Calculated properties

- AlCo<sub>4</sub>Ti<sub>2</sub>Zn (P4/mmm): MACE-MPA-0 (machine-learned potential) volume 12.4 Å³/atom
- Co<sub>2</sub>GePdSi<sub>2</sub> (P4/mmm): LAK density of states within about 0.2 eV of the Fermi level 0.309 states/eV per atom, spin polarisation near the Fermi level -4.04 %, largest spin moment on one atom 0.881 μB
- fcc argon, +0.8% biaxial strain parallel to (111): r²SCAN+D3(BJ) volume 37.6 Å³/atom
- CrFe<sub>2</sub>Si<sub>3</sub> (Cmmm): r²SCAN lowest optical phonon at the zone centre (negative if imaginary) 198.2 cm⁻¹